Simulation summary

cobalt oxyfluoride (space group P4$_{1}$2$_{1}$2, tetragonal) was studied in OFR2 (remark: not the ground state), where its D(E) averaged from about 0.4 eV below to about 0.4 eV above E$_{F}$ equals 0.487 states/eV per atom, its spin polarisation near the Fermi level equals -10.20 % and its maximum site-projected spin moment equals 1.673 μB.
Al2 Ni1 Ru2 (space group I4mm, tetragonal) was studied in vdW-DF3-opt2, where its D(E) averaged from about 0.2 eV below to about 0.2 eV above E$_{F}$ equals 1.091 states/eV per atom.
Ge1 Hf1 O8 Ti2 (space group Cmmm, orthorhombic) (in the unit cell of HfSn$_{2}$GeO$_{8}$) was studied in r2SCAN meta-GGA, where its average distance from each atom to its closest neighbor equals 1.986 Å and its avg. NN distance at the Ti site (6 neighbors) equals 2.021 Å.
Al1 Co2 (space group P6$_{3}$/mmc, hexagonal) (in the unit cell of Pd$_{2}$Al) was studied in GGA-PBEsol, where its calculated band gap equals 0.0 eV.
cobalt disilicide (space group Pnnm, orthorhombic) was studied in MACE-MPA-0 (machine-learned potential), where its formation energy from the elements equals -0.2 eV atom⁻¹. In the lab, CoSi2 (Fm-3m) shows a formation enthalpy of -24.6 kcal/mol (298 K).
Ni1 Re1 Sn1 (space group P$\bar{4}$3m, cubic) was studied in rMS-RPBEl, where its D(E) averaged from about 0.4 eV below to about 0.4 eV above E$_{F}$ equals 0.975 states/eV per atom, its spin polarisation near the Fermi level equals 3.34 % and its maximum site-projected spin moment equals 0.395 μB.
Within PET-OMat-S (machine-learned potential), Cl4 Cs2 I2 Te1 (space group I4/m, tetragonal) is found to have a Hill shear modulus of 2.59 GPa, a Hill Young's modulus E$_{H}$ of 6.50 GPa, a C$_{11}$ of 10.75 GPa, a C$_{12}$ of 1.74 GPa, a C$_{13}$ of 2.40 GPa and a C$_{33}$ of 6.28 GPa.
Within r2SCAN meta-GGA, Cd3HgSe4 (space group R3m) is found to have a cell volume per atom of 29 A^3/atom.
Within HSE06 hybrid DFT, Bi1 Ga1 Ni2 O6 (space group R3, rhombohedral) is found to have a cell volume per atom of 11 A^3/atom.
Ba3 Ca2 Nb4 O15 (space group P3m1, trigonal) (in the unit cell of Ba$_{3}$Sr$_{2}$Nb$_{4}$O$_{15}$) was studied in HSE06 hybrid DFT, where its average distance from each atom to its closest neighbor equals 2.056 Å.
Within PET-OMat-S (machine-learned potential), Rh2 Ru3 Sc6 (space group Immm, orthorhombic) is found to have a cell volume per atom of 18 A^3/atom.
Within DFT-LDA, Co1 Na2 Se2 (space group Ibam, orthorhombic) (moments aligned ↑↑↓) (remark: doubtful) is found to have a total energy relative to the calculation initialised with parallel magnetic moments of 2.973 meV per Co atom.
SiO2 (space group P212121) (-1% biaxial strain in the (010) plane) was studied in r2SCAN meta-GGA, where its maximum first-shell Si–neighbour separation r$_{max}$ equals 1.614 Å.
Within HISS, Cd4 Po2 S1 Se1 (space group C2, monoclinic) is found to have a calculated band gap of 1.0 eV.
Within BEEF-vdW, tungsten dinitride (space group R$\bar{3}$m, rhombohedral) is found to have a Debye temperature from elastic constants of 361.0 K.
Cu1 In1 O6 Si2 (space group R3, rhombohedral) (+0.5% (0001) biaxial strain) was studied in GGA-PBEsol, where its calculated E$_{g}$^dir equals 0.457 eV.